Calculated properties

At the LAK ΔSCF on r2SCAN geometries level, an O atom (neighbours In at 2.12 Å (which has 4 O), In at 2.15 Å (5 O), Zn at 2.15 Å (4 O); 2.22 Å from the defect) at an O vacancy (charge +2; the missing O was bonded to 1 In, 1 Ga and 1 Zn; nearest metals In at 1.8 Å, Zn at 2.1 Å, Ga at 2.5 Å, Zn at 2.8 Å and Zn at 3.1 Å) in low-density non-crystalline InGaZnO4 (mass density 5.24 g/cm³) (remark: not checked against measurements; a learned potential made the glass; includes a lasting rearrangement of the glass; without the cell's charged background, about 0.2 eV higher per unit of positive charge) shows an O 1s chemical shift in binding energy, referenced to the average of all O sites in the defect-free film of 0.29 eV.